Relaxed structures from a DFT study of these cases:
- an O vacancy with added 2 H near the interface of Si4O5N2 on Si(001)
- an O vacancy near the interface of Si4O5N2 on Si(001)

They can include metastable forms and reference structures, such as a clean host or a free molecule. Learned potentials proposed many of the starting structures, and made any amorphous part.

A periodic cell (H8N22O53Si154, charge +2), relaxed in r2SCAN:
237
Lattice="11.5491 0 0 0 11.5491 0 -0.5436 -0.5228 28.8671" pbc="T T T"
O 10.907 7.33 0.173
O 0.394 11.348 0.298
O 3.3 11.318 0.322
Si 10.3 11.417 0.502
Si 9.291 3.853 0.59
O 5.145 6.027 0.587
Si 4.564 7.537 0.647
Si 4.941 11.255 0.629
Si 2.2 3.558 0.661
Si 5.204 3.29 0.832
Si 9.464 7.457 1.02
Si 2.267 7.586 1.019
Si 1.843 11.348 1.12
Si 9.559 1.789 1.812
O 5.567 8.079 1.814
Si 5.47 5.245 2.035
Si 1.787 5.524 2.024
Si 9.546 9.587 1.97
Si 5.486 1.459 2.135
Si 1.836 1.823 2.231
Si 9.368 5.524 2.243
Si 5.535 9.663 2.282
Si 1.813 9.42 2.38
Si 7.583 1.717 3.263
Si 11.352 1.854 3.41
Si 7.38 5.611 3.425
Si 11.4 5.555 3.43
Si 7.611 9.653 3.394
Si 3.646 5.559 3.503
Si 11.336 9.452 3.516
Si 3.696 1.72 3.628
Si 3.688 9.559 3.734
Si 7.494 3.647 4.731
Si 7.494 7.612 4.709
Si 7.582 -0.067 4.821
Si 11.354 7.494 4.812
Si 11.364 11.443 4.783
Si 3.699 3.682 4.91
Si 11.377 3.698 4.858
Si 3.697 7.508 4.871
Si 3.643 11.441 5.046
Si 9.406 7.526 6.135
Si 9.478 -0.113 6.191
Si 1.747 3.675 6.23
Si 5.643 3.666 6.211
Si 9.413 3.694 6.158
Si 1.735 7.527 6.183
Si 5.637 7.551 6.185
Si 5.657 11.421 6.219
Si 1.67 11.427 6.25
Si 5.648 5.619 7.548
Si 9.418 5.621 7.535
Si 1.713 9.466 7.532
Si 5.618 9.476 7.548
Si 9.447 9.471 7.506
Si 1.727 1.774 7.606
Si 5.627 1.761 7.589
Si 9.456 1.787 7.566
Si 1.746 5.62 7.572
Si 3.682 1.746 8.914
Si 7.539 1.751 8.937
Si 11.368 1.771 8.95
Si 3.698 5.621 8.911
Si 7.534 5.619 8.943
Si 11.355 5.62 8.917
Si 3.654 9.486 8.868
Si 7.54 9.48 8.904
Si 11.361 9.474 8.898
Si 3.665 7.584 10.25
Si -0.167 -0.171 10.3
Si 3.663 -0.175 10.274
Si 7.527 -0.169 10.31
Si -0.17 3.686 10.286
Si 3.688 3.667 10.257
Si 7.524 3.672 10.271
Si -0.168 7.573 10.263
Si 7.534 7.571 10.271
Si 1.774 3.649 11.628
Si 9.442 3.634 11.608
Si 5.603 3.673 11.626
Si 1.751 7.549 11.649
Si 5.591 7.632 11.605
Si 9.468 7.589 11.615
Si 1.77 -0.18 11.677
Si 5.569 -0.172 11.652
Si 9.463 -0.169 11.665
Si 9.493 5.601 12.836
Si 5.555 5.673 12.86
Si 1.755 1.744 13.049
Si 5.558 1.744 13.01
Si 9.448 1.744 13.038
Si 1.78 5.577 12.954
Si 1.808 9.457 13.071
Si 5.597 9.505 13.086
Si 9.455 9.481 13.055
Si 7.541 5.746 14.056
Si -0.191 5.452 14.231
Si 3.71 5.654 14.318
Si -0.184 1.702 14.421
Si 7.489 1.692 14.364
Si 3.675 1.8 14.438
Si -0.153 9.401 14.387
Si 3.712 9.435 14.521
Si 7.547 9.568 14.465
Si 7.351 3.813 15.299
Si -0.094 7.36 15.535
Si 7.543 7.531 15.597
Si -0.18 -0.237 15.802
Si 3.714 -0.123 15.802
Si -0.178 3.613 15.8
Si 3.636 3.785 15.762
Si 3.749 7.458 15.875
Si 7.553 -0.083 16.004
Si 9.178 3.946 16.646
Si 5.656 4.437 16.79
Si 9.516 7.115 16.772
Si 1.711 6.873 16.943
Si 1.738 0.156 17.031
Si 5.791 6.79 16.952
H 1.722 1.654 17.073
Si 1.742 4.368 17.09
Si 5.539 -0.084 17.302
Si 9.599 -0.134 17.381
N 9.309 5.454 17.412
O 8.43 2.715 17.865
O 1.395 7.841 18.247
O 5.334 10.085 18.224
H 9.123 2.118 18.307
O 6.147 3.939 18.337
N 5.627 1.316 18.432
N 9.801 7.65 18.428
O 6.279 6.957 18.517
O 9.508 10.28 18.548
Si 6.857 2.54 18.639
O 1.963 3.662 18.57
Si 9.711 6.016 18.957
Si 1.817 -0.079 19.356
Si 9.37 8.918 19.438
O 11.132 5.429 19.469
N 3.532 -0.123 19.626
O 3.406 8.661 19.648
Si 4.416 9.929 19.579
Si 1.801 8.345 19.716
Si 4.511 1.293 19.806
Si 10.795 1.451 19.894
Si 7.124 7.043 19.898
N 0.988 1.447 19.974
N 7.782 8.662 20.011
O 7.461 2.232 20.09
Si 1.906 3.021 20.059
N 8.488 5.926 20.124
N 1.144 9.976 20.068
N 3.458 2.481 20.594
O 1.33 7.091 20.704
O 10.456 -0.005 20.837
Si 0.427 5.681 20.845
O 10.307 9.063 20.824
O 5.432 9.769 20.827
O 7.673 -0.32 20.883
H 9.479 -0.201 20.887
H 6.128 6.827 20.946
O 10.144 2.513 20.95
O 1.307 4.271 20.99
Si 7.026 9.722 21.103
Si -0.099 10.158 21.214
N 5.382 1.145 21.334
Si 7.055 1.168 21.277
Si 9.002 5.662 21.749
N 10.733 5.859 22.043
H 2.953 0.456 22.106
Si 3.888 1.58 22.105
O 8.578 4.172 22.227
Si 9.242 2.714 22.323
O 8 1.663 22.48
O 8.087 6.728 22.539
O 7.327 9.273 22.627
O 0.465 10.52 22.668
O 5.635 7.442 23.367
Si 7.221 7.816 23.354
O 10.166 2.481 23.602
O 3.962 2.048 23.651
Si 10.95 6.167 23.742
H 1.168 4.656 23.801
O 10.795 7.758 24.057
Si 0.987 10.95 24.209
N 0.85 5.465 24.32
O 3.222 8.107 24.317
O 2.498 -0.026 24.369
H 7.065 4.383 24.352
O 9.62 5.546 24.451
O 0.044 0.609 24.683
Si 4.696 7.52 24.693
Si 3.58 1.059 24.942
N 7.831 7.754 24.941
Si 10.46 1.709 25
N 0.864 9.503 25.087
N 7.098 4.962 25.178
Si 8.374 6.087 25.346
Si 10.889 8.774 25.335
O 4.906 0.276 25.426
O 4.591 6.034 25.369
O 9.783 9.946 25.402
Si 2.191 8.526 25.521
O 9.177 0.941 25.609
N 5.365 8.626 25.825
O 10.95 2.839 26.017
Si 1.346 5.571 25.981
N 7.261 10.558 26.025
O 3.018 1.981 26.136
Si 7.043 8.837 26.057
Si 5.72 5.156 26.177
O 1.792 7.108 26.193
Si 8.886 11.025 26.247
O 2.477 4.496 26.408
O 2.946 9.417 26.624
Si 5.924 -0.075 26.666
O 10.864 7.94 26.71
N 5.093 3.681 26.799
Si 3.399 3.309 27.032
N 0.007 5.29 27.029
N 8.868 6.165 26.962
Si 4.43 9.115 27.172
O 6.483 1.306 27.301
Si -0.395 3.657 27.392
O 6.285 6.052 27.418
Si 10.455 6.541 27.441
O 7.445 8.39 27.57
O 9.229 11.007 27.831
Si 6.084 2.763 27.932
N 5.089 10.543 27.883
Si 7.617 6.803 27.968
O 0.738 2.846 28.193
O 4.328 7.893 28.204
O 9.917 3.652 28.393
O 7.452 3.449 28.456
H 1.21 7.309 28.528
N 3.196 2.992 28.74

A periodic cell (H8N22O53Si154, charge +1, net moment 1 μB), relaxed in r2SCAN:
237
Lattice="11.5491 0 0 0 11.5491 0 -0.5436 -0.5228 28.8671" pbc="T T T"
O 10.903 7.328 0.183
O 0.382 11.343 0.326
O 3.291 11.316 0.346
Si 10.288 11.403 0.531
Si 9.286 3.85 0.588
O 5.13 6.023 0.599
Si 4.935 11.257 0.639
Si 2.206 3.565 0.694
Si 4.557 7.536 0.656
Si 5.199 3.285 0.84
Si 9.458 7.454 1.025
Si 2.26 7.584 1.029
Si 1.834 11.346 1.138
Si 9.549 1.784 1.821
O 5.561 8.075 1.823
Si 5.464 5.241 2.044
Si 9.536 9.575 1.995
Si 5.481 1.456 2.148
Si 1.788 5.527 2.051
Si 9.366 5.519 2.246
Si 1.83 1.822 2.254
Si 5.527 9.658 2.296
Si 1.803 9.413 2.397
Si 7.577 1.707 3.271
Si 11.339 1.843 3.418
Si 11.39 5.544 3.438
Si 7.377 5.6 3.427
Si 7.6 9.645 3.412
Si 3.644 5.549 3.518
Si 11.326 9.442 3.532
Si 3.691 1.706 3.64
Si 3.679 9.547 3.746
Si 7.486 3.638 4.732
Si 7.484 7.599 4.718
Si 7.571 -0.074 4.835
Si 11.343 7.48 4.824
Si 11.351 11.433 4.797
Si 3.688 3.67 4.919
Si 11.359 3.686 4.862
Si 3.69 7.496 4.885
Si 3.635 11.427 5.06
Si 9.393 7.511 6.143
Si 1.728 3.655 6.224
Si 5.636 3.651 6.208
Si 9.398 3.679 6.162
Si 1.724 7.507 6.189
Si 5.628 7.535 6.192
Si 5.646 11.41 6.232
Si 9.465 11.424 6.204
Si 1.659 11.412 6.258
Si 5.635 5.597 7.545
Si 9.402 5.602 7.54
Si 1.699 9.446 7.535
Si 9.432 9.455 7.513
Si 1.708 1.763 7.606
Si 5.614 1.758 7.593
Si 9.441 1.777 7.574
Si 1.723 5.591 7.564
Si 5.605 9.461 7.553
Si 3.663 1.747 8.907
Si 7.523 1.737 8.943
Si 3.677 5.582 8.887
Si 7.516 5.598 8.945
Si 11.338 5.596 8.917
Si 3.638 9.46 8.867
Si 7.522 9.459 8.906
Si 11.347 9.452 8.9
Si 11.352 1.753 8.954
Si 3.648 -0.175 10.242
Si 3.636 7.528 10.213
Si 7.51 -0.187 10.306
Si -0.188 3.665 10.292
Si 3.66 3.657 10.27
Si 7.504 3.655 10.279
Si -0.186 7.546 10.259
Si 7.512 7.548 10.269
Si -0.184 11.358 10.297
Si 1.768 -0.178 11.649
Si 5.537 -0.192 11.626
Si 5.579 3.648 11.636
Si 9.425 3.607 11.615
Si 1.744 7.511 11.627
Si 5.542 7.574 11.57
Si 9.448 7.564 11.609
Si 9.443 -0.204 11.661
Si 1.744 3.648 11.654
Si 9.473 5.578 12.831
Si 5.544 5.645 12.873
Si 5.539 1.711 13.008
Si 9.423 1.708 13.031
Si 1.725 5.577 12.995
Si 1.833 9.439 12.992
Si 9.428 9.444 13.049
Si 5.52 9.453 13.005
Si 1.73 1.727 13.051
Si 7.541 5.673 14.077
Si -0.263 5.458 14.291
Si 3.688 5.644 14.319
Si -0.091 9.406 14.288
Si 7.465 1.62 14.364
Si -0.213 1.69 14.427
Si 3.65 1.791 14.444
Si 7.419 9.447 14.36
Si 3.683 9.422 14.515
Si 7.358 3.741 15.296
Si -0.122 7.418 15.523
Si 7.576 7.459 15.588
Si -0.259 11.255 15.744
Si 3.665 -0.127 15.828
Si -0.282 3.606 15.808
Si 3.634 3.784 15.764
Si 7.461 -0.261 15.882
Si 3.76 7.44 15.884
Si 9.547 8.054 16.727
Si 9.07 3.716 16.845
Si 5.684 4.388 16.816
Si 1.688 6.902 16.929
Si 1.635 0.188 17.01
Si 1.686 4.378 17.023
Si 5.822 6.759 16.966
Si 9.421 10.438 16.952
H 1.605 1.682 17.065
Si 5.528 -0.128 17.306
N 9.247 5.183 17.526
O 8.334 2.429 17.706
O 5.311 10.049 18.235
O 6.143 3.839 18.329
O 1.393 7.847 18.255
N 5.664 1.25 18.441
N 9.723 7.744 18.435
O 1.925 3.657 18.517
O 6.277 7.002 18.527
Si 6.961 2.453 18.583
O 9.477 10.414 18.632
H 10.435 1.591 18.807
Si 9.667 6.058 18.837
Si 1.858 -0.126 19.32
O 11.138 5.596 19.439
Si 9.346 9.019 19.512
N 3.543 -0.098 19.643
O 3.4 8.676 19.642
Si 4.422 9.931 19.604
Si 1.795 8.383 19.717
Si 4.557 1.314 19.795
Si 7.134 7.101 19.907
Si 2.023 3.209 20.044
O 7.466 2.259 20.105
N 8.51 6.029 20.12
N 7.755 8.724 20.07
N 1.156 10.002 20.063
Si 10.84 1.482 20.205
N 1.105 1.552 20.2
N 3.54 2.598 20.564
O 1.335 7.176 20.747
Si 0.402 5.794 20.816
O 7.583 -0.284 20.941
O 10.628 0.072 20.929
H 6.133 6.857 20.95
O 10.329 9.097 20.856
O 5.39 9.771 20.879
O 1.369 4.415 20.956
O 10.188 2.612 21.137
H 1.355 1.31 21.172
Si 6.993 9.776 21.157
Si -0.117 10.239 21.21
Si 7.064 1.209 21.286
N 5.373 1.182 21.352
Si 8.998 5.725 21.718
N 10.735 5.889 22.048
H 2.871 0.67 22.098
Si 3.928 1.701 22.096
O 8.54 4.261 22.261
Si 9.173 2.795 22.417
O 7.934 1.749 22.534
O 8.112 6.777 22.572
O 7.272 9.311 22.689
O 0.568 10.459 22.668
O 5.629 7.426 23.395
Si 7.211 7.84 23.365
O 3.987 2.096 23.67
O 10.053 2.575 23.733
H 1.278 4.787 23.749
Si 10.946 6.187 23.739
O 10.798 7.778 24.076
Si 0.988 10.95 24.189
H 7.042 4.437 24.337
N 0.844 5.485 24.338
O 3.211 8.112 24.345
O 2.491 0.012 24.367
O 9.637 5.57 24.49
O 0.006 0.614 24.598
Si 4.687 7.524 24.708
Si 3.581 1.085 24.938
Si 10.453 1.712 25.031
N 7.819 7.766 24.963
N 0.86 9.531 25.129
N 7.096 4.974 25.192
O 4.896 0.292 25.441
O 4.579 6.041 25.397
Si 8.371 6.107 25.35
Si 10.889 8.786 25.351
O 9.774 9.949 25.435
Si 2.179 8.538 25.546
O 9.197 0.946 25.699
N 5.355 8.634 25.841
Si 1.337 5.583 25.992
N 7.253 10.565 26.047
O 3.014 1.997 26.143
O 11.03 2.791 26.061
Si 7.034 8.844 26.071
Si 5.719 5.165 26.189
O 1.789 7.119 26.228
Si 8.88 11.019 26.281
O 2.469 4.511 26.436
Si 5.916 -0.067 26.674
O 10.86 7.945 26.727
O 2.939 9.425 26.651
N 5.087 3.691 26.814
Si 3.393 3.32 27.042
N -0.003 5.292 27.039
N 8.855 6.176 26.975
Si 4.424 9.121 27.185
O 6.477 1.311 27.316
Si -0.389 3.657 27.407
O 6.276 6.05 27.443
Si 10.444 6.545 27.446
O 7.423 8.398 27.591
Si 6.075 2.767 27.94
N 5.08 10.551 27.897
O 9.203 10.967 27.871
Si 7.608 6.811 27.978
O 4.323 7.9 28.222
O 0.721 2.864 28.254
O 9.893 3.643 28.373
O 7.434 3.455 28.479
H 1.202 7.308 28.54
N 3.19 2.992 28.754

A periodic cell (H8N22O53Si154, charge +1, net moment 1 μB), relaxed in r2SCAN:
237
Lattice="11.5491 0 0 0 11.5491 0 -0.5436 -0.5228 28.8671" pbc="T T T"
O 10.9 7.308 0.176
O 0.388 11.346 0.333
O 3.299 11.324 0.359
Si 10.292 11.401 0.525
Si 9.283 3.847 0.58
O 5.147 6.023 0.61
Si 4.944 11.26 0.635
Si 2.203 3.571 0.701
Si 4.571 7.535 0.662
Si 5.196 3.285 0.838
Si 9.456 7.447 1.012
Si 2.271 7.583 1.024
Si 1.839 11.35 1.141
Si 9.556 1.784 1.818
O 5.565 8.075 1.839
Si 9.544 9.569 1.988
Si 5.491 1.459 2.15
Si 5.476 5.237 2.051
Si 1.795 5.533 2.059
Si 9.374 5.516 2.24
Si 1.836 1.826 2.264
Si 5.537 9.659 2.302
Si 1.813 9.41 2.397
Si 7.59 1.711 3.269
Si 11.345 1.847 3.417
Si 11.397 5.549 3.436
Si 7.392 5.599 3.427
Si 7.614 9.647 3.41
Si 3.656 5.55 3.52
Si 11.333 9.446 3.527
Si 3.703 1.708 3.641
Si 3.686 9.552 3.748
Si 7.503 3.639 4.733
Si 7.502 7.601 4.713
Si 7.589 -0.07 4.831
Si 11.358 7.485 4.822
Si 11.365 11.436 4.795
Si 3.703 3.672 4.923
Si 11.372 3.691 4.862
Si 3.707 7.498 4.886
Si 3.651 11.43 5.064
Si 9.409 7.518 6.14
Si 1.742 3.661 6.222
Si 5.655 3.655 6.207
Si 9.415 3.684 6.162
Si 1.739 7.513 6.186
Si 5.649 7.541 6.188
Si 5.668 11.417 6.228
Si 9.481 11.431 6.202
Si 1.672 11.418 6.256
Si 5.656 5.603 7.54
Si 9.423 5.609 7.535
Si 1.724 9.452 7.53
Si 5.634 9.468 7.545
Si 9.455 9.462 7.509
Si 1.73 1.769 7.605
Si 5.637 1.762 7.592
Si 9.463 1.783 7.573
Si 1.744 5.597 7.562
Si 7.547 1.746 8.942
Si 3.687 1.755 8.902
Si 3.7 5.59 8.881
Si 7.538 5.606 8.939
Si 11.358 5.604 8.913
Si 3.669 9.473 8.854
Si 7.549 9.47 8.904
Si 11.371 9.461 8.893
Si 11.374 1.76 8.952
Si 3.679 -0.17 10.234
Si 3.676 7.543 10.196
Si -0.153 -0.185 10.292
Si 7.539 -0.177 10.305
Si -0.162 3.673 10.288
Si 3.69 3.664 10.264
Si 7.528 3.666 10.277
Si -0.159 7.555 10.25
Si 7.541 7.556 10.261
Si 1.801 -0.169 11.641
Si 5.566 -0.18 11.621
Si 9.451 3.617 11.611
Si 1.776 3.657 11.642
Si 5.606 3.655 11.636
Si 1.783 7.541 11.598
Si 5.575 7.582 11.563
Si 9.475 7.578 11.604
Si 9.476 -0.194 11.657
Si 9.512 5.59 12.825
Si 1.8 5.609 12.948
Si 5.589 5.655 12.872
Si 1.765 1.736 13.042
Si 5.57 1.717 13.01
Si 9.451 1.718 13.028
Si 1.855 9.45 12.987
Si 5.544 9.46 12.991
Si 9.447 9.457 13.047
Si 7.582 5.665 14.083
Si -0.172 5.526 14.231
Si 3.732 5.66 14.312
Si -0.073 9.438 14.288
Si 7.495 1.593 14.362
Si -0.177 1.695 14.41
Si 3.68 1.79 14.445
Si 7.432 9.456 14.356
Si 3.709 9.432 14.501
Si 7.465 3.704 15.314
Si -0.078 7.449 15.526
Si 7.619 7.471 15.578
Si -0.02 3.661 15.723
Si -0.236 -0.268 15.755
Si 3.638 -0.133 15.819
Si 3.728 3.794 15.751
Si 7.434 -0.272 15.907
Si 3.799 7.457 15.872
Si 9.384 4.108 16.492
Si 9.581 8.086 16.735
Si 5.781 4.393 16.783
Si 5.863 6.766 16.949
Si 1.733 6.934 16.938
Si 9.423 10.457 16.945
H 1.638 1.67 17.015
Si 1.646 0.171 17.056
Si 1.841 4.417 17.069
Si 5.452 -0.148 17.336
N 9.167 5.338 17.49
O 8.111 2.02 17.68
H 8.834 1.628 18.2
O 1.385 7.88 18.24
O 6.189 3.811 18.288
O 5.223 10.032 18.253
N 9.738 7.803 18.448
N 5.517 1.227 18.481
O 2.014 3.702 18.54
O 6.276 7.006 18.515
Si 6.814 2.364 18.628
O 9.445 10.452 18.626
Si 9.662 6.124 18.844
H 10.236 1.511 18.925
Si 1.766 -0.034 19.408
O 11.105 5.582 19.41
Si 9.323 9.066 19.529
Si 4.343 9.927 19.64
N 3.465 -0.122 19.703
Si 1.736 8.402 19.73
O 3.347 8.657 19.695
Si 4.458 1.28 19.868
Si 7.119 7.12 19.902
N 1.04 1.537 20.02
Si 1.924 3.087 20.045
O 7.381 2.266 20.13
N 8.498 6.048 20.108
N 7.725 8.746 20.057
N 1.085 10.015 20.069
Si 10.881 1.472 20.255
N 3.469 2.561 20.611
O 1.282 7.154 20.719
Si 0.379 5.75 20.795
O 7.531 -0.272 20.944
O 1.284 4.35 20.931
H 6.115 6.866 20.938
O 10.272 9.124 20.887
O 5.35 9.76 20.886
O 10.588 0.086 21.01
O 10.192 2.628 21.149
Si 6.951 9.784 21.155
Si -0.151 10.254 21.245
Si 7.002 1.211 21.327
N 5.317 1.168 21.408
Si 8.98 5.718 21.709
N 10.712 5.88 22.035
Si 3.843 1.671 22.138
H 2.834 0.61 22.156
O 8.515 4.256 22.247
Si 9.164 2.793 22.41
O 7.917 1.752 22.542
O 8.09 6.77 22.563
O 7.247 9.307 22.683
O 0.547 10.401 22.706
O 5.612 7.419 23.396
Si 7.194 7.836 23.356
O 3.926 2.102 23.71
O 10.023 2.584 23.746
H 1.246 4.754 23.743
Si 10.935 6.177 23.722
O 10.793 7.767 24.076
Si 0.973 10.934 24.2
H 7.027 4.43 24.33
N 0.832 5.472 24.324
O 2.475 -0.018 24.421
O 3.197 8.116 24.358
O 9.626 5.564 24.481
O -0.012 0.601 24.596
Si 4.673 7.524 24.708
Si 3.556 1.074 24.961
Si 10.444 1.705 25.022
N 7.807 7.76 24.955
N 7.082 4.968 25.185
N 0.846 9.524 25.161
Si 8.36 6.1 25.338
O 4.889 0.293 25.449
O 4.565 6.042 25.404
Si 10.879 8.773 25.35
O 9.759 9.933 25.436
Si 2.164 8.531 25.562
O 9.192 0.942 25.708
N 5.349 8.633 25.84
Si 1.326 5.569 25.977
N 7.248 10.562 26.049
O 11.041 2.77 26.061
Si 7.029 8.84 26.063
O 3.005 1.967 26.192
Si 5.708 5.163 26.183
O 1.777 7.101 26.229
Si 8.877 11.012 26.278
O 2.455 4.494 26.43
Si 5.913 -0.067 26.67
O 10.845 7.932 26.728
O 2.929 9.4 26.681
N 5.077 3.688 26.816
Si 3.384 3.313 27.044
N -0.011 5.277 27.031
N 8.844 6.162 26.967
Si 4.425 9.116 27.187
O 6.477 1.308 27.323
Si -0.394 3.644 27.398
O 6.267 6.043 27.442
Si 10.434 6.528 27.435
O 7.42 8.392 27.584
Si 6.067 2.765 27.934
N 5.08 10.55 27.899
O 9.205 10.958 27.871
Si 7.601 6.804 27.966
O 4.349 7.903 28.238
O 0.708 2.864 28.273
O 9.877 3.626 28.353
O 7.418 3.456 28.494
H 1.201 7.301 28.539
N 3.185 3.004 28.767

A periodic cell (H8N22O53Si154, charge +1, net moment 1 μB), relaxed in r2SCAN:
237
Lattice="11.5491 0 0 0 11.5491 0 -0.5436 -0.5228 28.8671" pbc="T T T"
O 10.889 7.328 0.186
O 3.294 11.328 0.335
O 0.385 11.353 0.31
Si 10.292 11.407 0.525
Si 9.277 3.858 0.605
O 5.145 6.032 0.599
Si 4.935 11.265 0.642
Si 2.206 3.574 0.701
Si 4.561 7.541 0.662
Si 5.208 3.3 0.848
Si 9.445 7.459 1.031
Si 2.263 7.591 1.029
Si 1.836 11.355 1.131
Si 9.552 1.787 1.813
O 5.561 8.083 1.829
Si 5.471 5.253 2.049
Si 1.786 5.536 2.045
Si 9.541 9.584 1.987
Si 5.486 1.464 2.142
Si 1.834 1.826 2.246
Si 9.357 5.527 2.254
Si 5.531 9.669 2.292
Si 1.81 9.426 2.387
Si 7.584 1.717 3.264
Si 11.345 1.852 3.411
Si 7.377 5.616 3.436
Si 11.391 5.557 3.433
Si 7.607 9.657 3.404
Si 3.647 5.564 3.513
Si 11.334 9.449 3.525
Si 3.697 1.719 3.634
Si 3.685 9.562 3.74
Si 7.497 3.646 4.724
Si 7.495 7.615 4.714
Si 7.583 -0.062 4.825
Si 11.37 3.695 4.85
Si 11.352 7.491 4.816
Si 11.362 11.444 4.784
Si 3.699 3.682 4.909
Si 3.7 7.511 4.875
Si 3.646 11.443 5.051
Si 9.405 7.525 6.137
Si 9.48 -0.112 6.193
Si 1.739 3.668 6.212
Si 5.649 3.663 6.198
Si 9.412 3.691 6.152
Si 1.736 7.52 6.179
Si 5.64 7.551 6.184
Si 1.671 11.425 6.247
Si 5.661 11.425 6.22
Si 5.655 5.61 7.531
Si 9.418 5.614 7.529
Si 1.718 9.46 7.52
Si 5.628 9.477 7.538
Si 9.451 9.47 7.503
Si 1.726 1.776 7.593
Si 5.634 1.771 7.582
Si 9.459 1.789 7.563
Si 1.741 5.603 7.552
Si 3.663 9.48 8.846
Si 3.684 1.764 8.891
Si 7.543 1.756 8.933
Si 11.373 1.769 8.942
Si 3.698 5.595 8.87
Si 7.534 5.61 8.933
Si 11.357 5.609 8.904
Si 7.545 9.478 8.897
Si 11.37 9.467 8.886
Si 3.677 -0.161 10.223
Si 3.675 7.547 10.186
Si -0.162 7.562 10.242
Si -0.157 -0.177 10.284
Si 7.535 -0.168 10.297
Si -0.165 3.68 10.28
Si 3.69 3.67 10.256
Si 7.525 3.671 10.274
Si 7.54 7.562 10.253
Si 1.802 -0.16 11.627
Si 5.561 -0.171 11.611
Si 9.474 -0.185 11.648
Si 9.45 3.627 11.602
Si 1.774 3.666 11.631
Si 5.601 3.662 11.633
Si 1.783 7.543 11.588
Si 5.574 7.584 11.552
Si 9.474 7.58 11.593
Si 9.511 5.597 12.821
Si 1.801 5.614 12.944
Si 5.59 5.662 12.871
Si 1.764 1.744 13.028
Si 5.566 1.721 13.005
Si 9.449 1.728 13.018
Si 1.858 9.457 12.97
Si 5.545 9.464 12.975
Si 9.443 9.461 13.031
Si 7.584 5.67 14.077
Si -0.171 5.53 14.224
Si 7.495 1.606 14.349
Si 3.732 5.667 14.309
Si -0.074 9.437 14.258
Si 7.431 9.457 14.339
Si -0.175 1.714 14.392
Si 3.672 1.805 14.436
Si 3.713 9.431 14.483
Si 7.468 3.71 15.311
Si -0.087 7.461 15.511
Si 7.608 7.475 15.571
Si -0.265 -0.265 15.714
Si -0.026 3.668 15.724
Si 3.657 -0.131 15.797
Si 3.733 3.804 15.755
Si 7.442 -0.266 15.879
Si 3.8 7.467 15.872
Si 9.383 4.099 16.498
Si 9.57 8.085 16.713
Si 5.79 4.391 16.784
Si 1.725 6.951 16.913
Si 9.418 10.458 16.919
Si 1.631 0.13 16.99
Si 5.864 6.765 16.951
H 1.634 1.629 17.091
Si 1.84 4.434 17.053
Si 5.479 -0.135 17.299
N 9.174 5.326 17.505
O 8.196 2.026 17.731
O 5.242 10.03 18.213
H 8.91 1.634 18.266
O 6.219 3.8 18.286
O 1.373 7.917 18.251
N 9.745 7.801 18.434
N 5.56 1.218 18.482
O 2.024 3.737 18.543
O 6.277 7.02 18.522
Si 6.86 2.364 18.63
O 9.481 10.464 18.612
Si 9.669 6.124 18.843
Si 1.798 0.051 19.321
O 11.119 5.599 19.425
Si 9.324 9.069 19.488
Si 4.386 9.933 19.596
N 3.477 -0.119 19.672
Si 1.817 8.277 19.736
O 3.392 8.646 19.709
Si 4.491 1.288 19.854
Si 7.131 7.128 19.9
N 1.041 1.551 19.979
Si 1.941 3.107 20.03
O 7.387 2.278 20.149
N 8.511 6.063 20.114
N 7.742 8.762 20.051
Si 10.86 1.503 20.198
N 1.262 10.003 20.31
N 3.47 2.545 20.599
O 1.354 7.085 20.741
Si 0.374 5.713 20.82
O 10.327 9.122 20.828
H 6.13 6.894 20.944
O 5.368 9.789 20.86
O 7.555 -0.262 20.954
O 10.595 0.094 20.952
O 1.278 4.321 20.952
H 1.978 10.129 21.04
O 10.199 2.628 21.153
Si 6.969 9.795 21.154
Si 7.013 1.218 21.336
Si -0.214 10.277 21.326
N 5.324 1.163 21.401
Si 8.981 5.732 21.718
N 10.717 5.889 22.047
H 2.848 0.586 22.136
Si 3.85 1.661 22.131
O 8.521 4.264 22.243
Si 9.165 2.803 22.421
O 7.92 1.759 22.555
O 8.09 6.788 22.559
O 7.251 9.312 22.677
O 0.49 10.457 22.759
O 5.606 7.438 23.392
Si 7.189 7.843 23.366
O 3.917 2.098 23.692
O 10.036 2.589 23.743
Si 10.937 6.187 23.743
H 1.172 4.687 23.802
O 10.809 7.783 24.075
H 7.027 4.438 24.331
N 0.833 5.478 24.335
Si 0.957 10.972 24.277
O 2.467 0.002 24.419
O 3.192 8.13 24.351
O 9.616 5.581 24.477
O -0.011 0.643 24.664
Si 4.668 7.533 24.712
Si 3.557 1.09 24.97
N 7.806 7.771 24.957
Si 10.415 1.737 25.056
N 7.078 4.982 25.181
N 0.84 9.538 25.178
O 4.886 0.301 25.441
O 4.562 6.048 25.393
Si 8.355 6.109 25.352
Si 10.869 8.785 25.362
O 9.758 9.955 25.42
Si 2.167 8.544 25.567
O 9.158 0.952 25.693
N 5.343 8.639 25.84
Si 1.326 5.581 25.995
N 7.239 10.567 26.041
O 10.971 2.819 26.087
Si 7.021 8.847 26.07
O 2.999 1.993 26.18
Si 5.703 5.17 26.186
O 1.77 7.118 26.22
Si 8.863 11.021 26.28
O 2.46 4.511 26.433
Si 5.906 -0.061 26.676
O 10.832 7.943 26.731
O 2.933 9.423 26.669
N 5.08 3.695 26.812
N -0.008 5.299 27.048
N 8.842 6.171 26.973
Si 3.386 3.328 27.059
Si 4.423 9.124 27.194
O 6.469 1.317 27.313
Si -0.394 3.67 27.435
O 6.266 6.059 27.432
Si 10.43 6.541 27.454
O 7.42 8.399 27.585
Si 6.076 2.776 27.94
N 5.08 10.556 27.897
O 9.203 10.965 27.862
Si 7.598 6.812 27.98
O 0.735 2.867 28.244
O 4.332 7.9 28.224
O 9.913 3.678 28.428
O 7.45 3.454 28.457
H 1.202 7.309 28.539
N 3.195 3.012 28.768
